DFT results

DFT-PBEsol predicts that Sc4HfTaCo6 (I4/mmm) has a bulk modulus B0 of 139 GPa. PET-OMat-S (machine-learned potential) gives Rh2Pd3 (R-3m) a bulk modulus B0 of 184 GPa. DFT-PBEsol gives Nb7 Ta3 (C2/m) a bulk modulus B0 of 190 GPa. MACE-MPA-0 (machine-learned potential) predicts that C3 Ge2 Sn5 (R3m) has a bulk modulus B0 of 61 GPa. PET-OMat-S (machine-learned potential) predicts that ZrPd4Au4 (I4/mmm) has a bulk modulus B0 of 147 GPa. SevenNet-l3i5+D3(BJ) (machine-learned potential) gives Ge1 Hf3 O8 (I-42m) (using the Hf3SiO8 cell parameters) a bulk modulus B0 of 237 GPa. DFT-PBEsol gives SrCuSn (P63/mmc) a bulk modulus B0 of 47 GPa. SevenNet-l3i5 (machine-learned potential) gives TiCo6Pt5 (Cmmm) a bulk modulus B0 of 213 GPa.